{"compound": "Sr2CuO2Br(10-14) slab", "space_group": "R-3m", "method": "r²SCAN+rVV10", "E_vac − E_VBM [eV]": 3.85}
{"compound": "Ca15FeS16", "space_group": "I4/mmm", "method": "r²SCAN", "remark": "the magnetic order is undecided", "maximum local magnetic moment [μB]": 3.58, "volume magnetization μ_0M [T]": 0.06, "energy by which FM order is favored over the best competing order [meV per magnetic atom]": 0.0}
{"compound": "Sc2Au3(001) slab", "space_group": "I4/mmm", "method": "r²SCAN", "electron work function [eV]": 4.66}
{"compound": "Zn16S15Br", "space_group": "I-43m", "method": "r²SCAN", "net magnetization [μB/atom]": 0.00}
{"compound": "ScIn3", "space_group": "I4/mmm", "method": "r²SCAN+rVV10", "net magnetization [μB/atom]": 0.00}
{"compound": "wurtzite AlN", "space_group": "P63mc", "system": "Pd on the Al site (Pd(Al))", "method": "r²SCAN, against HSE06's band edges", "donor level below the CBM [eV]": 4.20, "acceptor transition level relative to the valence band maximum [eV]": 2.79, "distance of the deepest charge transition level from the closer band edge [eV]": 2.79}
{"compound": "YTa3O9", "space_group": "P21/m", "method": "r²SCAN", "net magnetization [μB/atom]": 0.00}
{"compound": "CuMg26O27", "space_group": "I4/mmm", "method": "r²SCAN", "cell volume per atom [A^3/atom]": 9.2}
{"compound": "CeMg2Ga2(001) slab", "space_group": "P4/mmm", "method": "r²SCAN", "E_surf [J/m2]": 1.20}
{"compound": "Heusler LiNi2Ge", "space_group": "Fm-3m", "method": "r²SCAN", "formation enthalpy [eV/atom]": -0.32}
{"compound": "LiSn3(102) slab", "space_group": "I4/mmm", "method": "r²SCAN+rVV10", "E_surf [J/m2]": 0.52}
{"compound": "YMg2Ga2(111) slab", "space_group": "P4/mmm", "method": "r²SCAN", "electron work function [eV]": 4.04}
{"compound": "TiSi31", "space_group": "I-43m", "method": "r²SCAN", "net magnetization [μB/atom]": 0.00}
{"compound": "BaGaSiH", "space_group": "P3m1", "method": "r²SCAN+rVV10", "formation enthalpy [eV/atom]": -0.55}
{"compound": "D022-ScAl3", "space_group": "I4/mmm", "system": "(112) surface", "method": "r²SCAN+rVV10", "electron work function [eV]": 3.76}
{"compound": "GeSi31(321) slab", "space_group": "I-43m", "method": "r²SCAN", "remark": "may be polar", "E_surf [J/m2]": 1.72}